When Se-doped InGaZnO₄ (R3m, 11.1% of Ga sites substituted, 1.4×10²¹ cm⁻³) (Ga and Zn ordered into separate layers, periodic C1h impurity centers in the neutral charge state, lattice vectors from r2SCAN before doping, SOC off) is calculated with r2SCAN (remark: not checked against measurements; another form is close in energy, and other methods may prefer it), the dopant scattering strength for electrons 1.51 eV from the band edge at scattering vector 0.73 Å⁻¹, as rms matrix element times cell volume is 100 eV Å³.
When SiH₃ adsorbed on Rh(211) already carrying 5.6 Cl adatoms per square nanometre (A = 1.07 nm²) is calculated with r2SCAN+rVV10//rev-vdW-DF2 (remark: the same calculation in rev-vdW-DF2 missed its lab check on clean surfaces; an adsorbed state may be short-lived; the slab's lower magnetic state isn't used), the ΔEf [SiH₄(g)/H₂(g) reference] is -2.60 eV.
We ran harmonic transition-state theory on r2SCAN+rVV10//rev-vdW-DF2 on the reaction AlH(N(CH3)3)* → AlH* + N(CH3)3* on Al/Cu-terminated θ-CuAl2(101) (remark: the same calculation in rev-vdW-DF2 missed its lab check on barriers) and found that its log10 of the forward rate constant in s⁻¹ at 200 °C is 4.4, its log10 of the forward rate constant in s⁻¹ at 300 °C is 6.1, its log10 of the forward rate constant in s⁻¹ at 400 °C is 7.2 and its log10(k_rev/s⁻¹) at 300 °C, per site at unit coverages is 6.5.
We ran PBEsol on HSE06 geometries on Ru_Ga in wurtzite gallium nitride (P6₃mc, No. 186) (charge +2, spin 1/2, about Cs symmetry, nucleus: Ru with 4 N at 1.88 to 1.93 Å, part of the defect and with the most spin) and found that its spin-up minus spin-down electron count in the atom's Voronoi cell is 0.550 electrons.
When Zn migration by the vacancy mechanism in TiSi (Pnma) (on Si's site, paired with a vacancy of Si, axes b < c < a, rich limits set by the pure elements or spontaneous vacancies, ignoring other compounds) is calculated with RPBE on r2SCAN geometries (remark: the same calculation in r2SCAN missed its lab check; diffusion in real samples may be far faster), the activation energy for diffusion including vacancy formation in the titanium-rich limit is 3.85 eV and the activation energy for diffusion including vacancy formation in the silicon-rich limit is 5.33 eV.
We ran DD-PBE0 on HSE06 geometries on Si on La's site next to Y on La's site in hexagonal La2O3 (P-3m1) (charge 0, spin 1/2, about Cs symmetry, nucleus: Si with 4 O at 1.64 to 1.68 Å, 1 Y at 3.19 Å and 2 La at 3.24 Å, part of the defect, 3.19 Å from the atom with the most spin) (remark: this charge is never the stable one; the isotropic part lacks core polarization) and found that its Si-29 contact hyperfine constant is -16.9 MHz and its axial component b of the ²⁹Si hyperfine tensor (A∥ = a + 2b) is -0.37 MHz.
We ran HSE06 on Ga on Al's site next to Mg on Al's site in alpha-Al2O3 (R-3c) (charge 0, spin 1/2, about C1 symmetry, nucleus: Al with 6 O at 1.83 to 2.00 Å, 1.95 Å from the atom with the most spin) (remark: the isotropic part lacks core polarization) and found that its smallest-magnitude principal value of the ²⁷Al hyperfine tensor is -11.7 MHz, its principal ²⁷Al hyperfine coupling of second-largest magnitude is -14.2 MHz and its largest-magnitude principal value of the ²⁷Al hyperfine tensor is -14.5 MHz.
When GaN (P63mc) with Bi on 6.25% of the N sites (2.7×10²¹ cm⁻³) (periodic array of neutral dopants, at the undoped r2SCAN lattice, no spin-orbit coupling) is calculated with LAK on r2SCAN geometries (remark: not checked against measurements; the doped cell is a semimetal), the ΔEV on doping (host-core aligned) is -0.194 eV, the valence-band-edge spectral weight after doping is 64 %, the Bi contribution to the valence band maximum is 0.6 %, the ΔEC on doping (host-core aligned) is -0.146 eV, the remaining spectral weight at the bottom of the conduction band is 77 % and the proportion of the CBM wavefunction residing on Bi is 0.8 %.
When the band of the bend of OH bonded to two Hf (mixed with the Hf-O stretch of OH bonded to two Hf; the 3rd highest in wavenumber of 3 such; one mode per cell) at the reacting site after the step O-H* + O-MoO2Cl* → (O)2MoO2* + HCl (earlier: MoO2Cl2 binds at O-H and loses Cl as HCl) on hydroxylated m-HfO₂(001) (7.6 μ-OH per nm²) (simulation cell of 1.1 nm²) is calculated with rev-vdW-DF2 (remark: not checked against measurements; the product may have lower forms; less sure, as it couples to atoms that were held), the surface-normal component of the infrared intensity per cell is 24 km/mol.
When the reactant complex of the gas-phase ligand exchange Mo(N(CH3)2)4 + SiH2I2 → Mo(N(CH3)2)3I + SiH2IN(CH3)2 (singlet) is calculated with ωB97X-V, the Si-N bond distance (bond that forms during the reaction) is 1.83 Å and the Si-N MBO (bond formed on reaction) is 0.83.
We ran r2SCAN on palladium monosilicide (Pnma, No. 62) (MnP structure with b < a < c, sheared on the (101) plane in the [010] direction, remaining stresses relaxed to zero) and found that its ε⊥ (normal to the slip plane) at shear strain γ = 1.4% is 0.0 %, its ε⊥ (normal to the slip plane) at shear strain γ = 3.5% is 0.1 %, its ε⊥ (normal to the slip plane) at shear strain γ = 7% is 0.2 %, its ε⊥ (normal to the slip plane) at shear strain γ = 10.5% is 0.5 %, its ε⊥ (normal to the slip plane) at shear strain γ = 12.2% is 1.1 % and its ε⊥ (normal to the slip plane) at shear strain γ = 14% is 1.9 %.
When gaseous guan (name: the neutral radical of the N,N'-diisopropyl-2-dimethylamidoguanidinato ligand) is calculated with binary-encounter-Bethe (BEB) theory on G0W0 levels//ωB97X-D3(BJ) (remark: not checked against measurements), the electron energy E_max at peak ionization cross section is 74 eV.
When the band of the symmetric Mo-C stretch of CH3 bonded to three Mo (one mode per cell) at the reacting site after the step NMe2* → NMe* + CH3* (earlier: NMe2 is adsorbed alone) on bare Mo(110) (1.1 nm² cell) is calculated with rev-vdW-DF2 (remark: not checked against measurements; the product may have lower forms), the surface-normal component of the infrared intensity per cell is 0.1 km/mol.
When the Co-Co pair (Co on Cu's site) in Cu (Fm-3m) (108-site supercell, 2.52 Å apart, on lattice sites 2.53 Å apart, sharing 4 host neighbours, parallel moments) is calculated with r2SCAN (remark: not checked against measurements; a lower filling of the d orbitals may be missing), the energy of another magnetic state above this one, with antiparallel moments is 0.050 eV.
When an extra B atom in amorphous Ta36Si14N50 (relaxed from the largest voids, mean over sites) is calculated with r2SCAN (remark: this method missed its lab check; a learned potential made the glass; the glass settled further at some sites; an estimate, as the glass settled further at some sites; single hops understate the barrier to diffusion), the E_sol at the TS of the minimum-barrier hop (vs. bulk B) is 1.42 eV.
We ran RPBE//r2SCAN+rVV10 on the etch step *CoF + *F → CoF2(g) (the Co is an adatom, and takes F from the terrace) on Co(0001) bearing 1.2 terrace F per nm² (cell area 0.84 nm²) (remark: not checked against measurements; the product is barely a minimum) and found that its reverse barrier from the adsorbed products is -0.02 eV.
When a nearest-neighbor Crᵢ–In_Si pair in silicon-I (defect charge 0, electron spin 5/2, point symmetry close to C_3v) is calculated with r2SCAN on HSE06 geometries, the total spin population on the Cr atoms is 3.78 electrons, the total spin population on the In atoms is 0.06 electrons and the total spin population on the Si atoms is 1.17 electrons.
When the reaction Ru(Me-amd)2(CO)2* → Ru(Me-amd)2(CO)* + CO* on Ru(0001) precovered with 5.0 CH3 per nm² (1.59 nm² cell, Me-amd: N,N'-dimethylacetamidinate) is calculated with r2SCAN+rVV10//rev-vdW-DF2 (remark: the same calculation in rev-vdW-DF2 missed its lab check on clean surfaces' barriers; the clean surface was searched harder than the layer; it binds differently on the clean surface), the transition-state energy relative to that on the clean surface, both referenced to the gas phase is 3.21 eV.
When vanadium (V, which isn't a vacancy) on Si's site next to a vacancy of C in 4H-SiC (P63mc) (on the hexagonal site of C and the hexagonal site of Si, net spin 1 μB at charge 0 and 0 μB at charge -1) is calculated with r2SCAN (remark: the spin is unsure; from an extrapolated curve; such barriers missed their lab check, and real ones can be far lower), the classical hole-capture energy barrier from the crossing of the configuration-coordinate curves, initial charge -1 is 0.47 eV.
When sodium diffusing by the vacancy mechanism in divanadium nitride (P-31m, No. 162) (V-site substitutional–vacancy pair, vacancy also on the V site) is calculated with r2SCAN, the Q_Bader(Na), lowest-energy state is 0.78 e, the magnetic moment of the sodium atom in the minimum-energy configuration is 0 μ_B, the defect relaxation volume in the ground state is -0.4 Å³, the shortest Na–N interatomic distance in the most stable configuration is 2.20 Å and the shortest Na–V interatomic distance in the most stable configuration is 2.58 Å.
When a nearest-neighbor Ga_Ge–Al_Ge pair in rutile germanium dioxide (charge 0, spin 1, about Cs symmetry, nucleus: Ge with 6 O at 1.83 to 1.95 Å, 1.95 Å from the atom with the most spin) is calculated with PBEsol on HSE06 geometries (remark: not a gapped ground state in this method; the isotropic part lacks core polarization), the ⁷³Ge Fermi contact hyperfine interaction is 4.81 MHz and the anisotropic ⁷³Ge hyperfine coupling constant b (A∥ = a + 2b) is 0.11 MHz.
When an Sb atom dissolved interstitially in amorphous MoN (largest interstitial voids as initial sites, relaxed, arithmetic mean over sites) is calculated with r2SCAN (remark: not checked against measurements; a learned potential made the glass; an estimate, as the glass settled further at some sites), the E_sol (ref. bulk Sb) is 2.05 eV.
When the reaction O(surface) + H2S(g) → S(surface) + H2O(g) on initially bare rutile SnO2(110), after replacing 2.3 O per nm² by S (cell area 1.29 nm²) is calculated with rev-vdW-DF2//r2SCAN+rVV10 (remark: not checked against measurements; sensitive to the slab's thickness), the mean reaction energy between zero coverage and this coverage is -0.62 eV and the mean reaction energy between 1.6 nm⁻² and this coverage is -0.54 eV.
We ran HSE06 at r2SCAN's lattice on N on O's site next to P on Si's site in ZrSiO4 (I41/amd) (charge 0, Cs symmetry) and found that its length of the defect's N-P bond is 1.560 Å.
When SiH2I2 adsorbed on Si-terminated NbSi2(10-12) precovered with 9.1 Cl per nm² (1.53 nm² cell) is calculated with rev-vdW-DF2 (remark: this method missed its lab check on clean surfaces; the surface itself rearranges; the layer rearranges into a lower form than its reference; it may split as it lands; an adsorbate has partly split; an adsorbed state may be short-lived; the layer has a lower arrangement that the search missed; the search may have missed a lower arrangement of the layer; may include a further rebuilding of the surface; it binds differently on the clean surface), the change in E_ads with respect to the pristine surface (positive = less strongly bound) is 1.19 eV.
We ran PBEsol on r2SCAN geometries on an Ga atom dissolved interstitially in amorphous Mo₂C (largest interstitial voids as initial sites, relaxed, arithmetic mean over sites) (remark: the same calculation in r2SCAN missed its lab check; a learned potential made the glass; single hops understate the barrier to diffusion) and found that its energy barrier of the most facile single hop is 1.47 eV and its E_sol at the TS of the minimum-barrier hop (vs. bulk Ga) is 2.53 eV.
We ran rev-vdW-DF2//r2SCAN+rVV10 on the reaction N(surface) + 3/2 F2(g) → 3 F(surface) + 1/2 N2(g) on initially bare cubic TaN(100), after replacing 7.8 N per nm² by 3 F each (cell area 0.77 nm²) (remark: not checked against measurements; a rebuilt layer, which a real surface needn't reach; r2SCAN+rVV10's magnetism here may be an artefact; the slab may be too thin; the starting surface has a lower form) and found that its mean reaction energy between zero coverage and this coverage is -10.79 eV.
When the reaction Na-O + H2 → Na-H + H-O of one molecule with one Na-O bond in Na₂Si₂O₅ (amorphous) (one 2.23-Å bond chosen as typical, the Na under attack bonded to 5 O, the departing O to 1 Si and 3 Na at 97°, 97° and 134° to that bond, molecule next to it, not yet reacted) is calculated with r2SCAN+rVV10 (remark: a learned potential made the glass), the net charge on the attacked Na by Bader partitioning is 0.88 e, the atoms-in-molecules (AIM) net charge of the leaving oxygen is -1.62 e, the net Bader charge on the reacting molecule's attacking H is 0.03 e and the Bader charge q(H) of the transferred atom is -0.05 e.
We ran r2SCAN+rVV10//rev-vdW-DF2 on cyclo[CH(SiH₃)CHCHCHCH] ring on Ni/Si-terminated NiSi(010) with lattice constants b < a < c (remark: the same calculation in rev-vdW-DF2 missed its lab check on binding energies) and found that its adsorption free energy in the harmonic approximation at 200 °C and 10 Pa is -1.65 eV, its adsorption free energy in the harmonic approximation at 300 °C and 10 Pa is -1.32 eV and its adsorption free energy in the harmonic approximation at 400 °C and 10 Pa is -1.00 eV.
When S on N's site next to Zr on Al's site in wurtzite AlN (P63mc) (charge +1, spin 1/2, about Cs symmetry, nucleus: Al with 4 N at 1.86 to 1.90 Å, 3.23 Å from the atom with the most spin, mean of 2 alike) is calculated with DD-PBE0 on HSE06 geometries (remark: the sign means little, as η is near 1), the ²⁷Al quadrupolar coupling constant is -2.93 MHz.
When the gas-phase reaction of HfI₄ with CH₃C(O)OH to form Hf(CH₃C(O)O)I3 by proton transfer and HI elimination is calculated with CCSD(T)//ωB97X-D3(BJ) (remark: the same calculation in ωB97M-V missed its lab check on transition metals' reaction enthalpies), the ΔH of reaction at 298 K is -29.5 kJ/mol.
When an In atom (bonded to 5 O; 3.67 Å from the defect) at an O vacancy with one H 4.1 Å away (charge +1; as H on metal; the missing O was bonded to 2 Ga and 1 Zn; the metals nearest to the vacant site are Zn at 2.0 Å, Ga at 2.5 Å, Ga at 3.3 Å, In at 3.6 Å and In at 3.7 Å) in reduced-density amorphous InGaZnO₄ (ρ = 4.75 g cm⁻³) is calculated with LAK on r2SCAN geometries (remark: such values missed their lab check, which had only other elements; a learned potential made the glass; includes a lasting rearrangement of the glass), the C_Q(¹¹⁵In) is 304 MHz.